When Cl on O's site next to N on O's site in α-Al2O3 [R-3c] (charge +1, spin 1/2, about C1 symmetry, nucleus: Al with 5 O at 1.85 to 2.00 Å and 1 N at 1.91 Å, 1.91 Å from the atom with the most spin) is calculated with PBEsol on HSE06 geometries (remark: the isotropic part lacks core polarization), the isotropic ²⁷Al hyperfine coupling a is -20.4 MHz and the axial ²⁷Al hyperfine coupling b (A∥ = a + 2b) is 1.66 MHz.
When the Y–vacancy complex (Y_{Al}–V_{N}) in wurtzite aluminum nitride (charge +2, spin 1/2, about Cs symmetry, nucleus: Al with 4 N at 1.86 to 1.91 Å, 2.92 Å from the atom with the most spin, mean of 2 alike) is calculated with DD-PBE0 on HSE06 geometries (remark: the isotropic part lacks core polarization), the isotropic ²⁷Al hyperfine coupling a is 8.65 MHz and the axial ²⁷Al hyperfine coupling b (A∥ = a + 2b) is 0.69 MHz.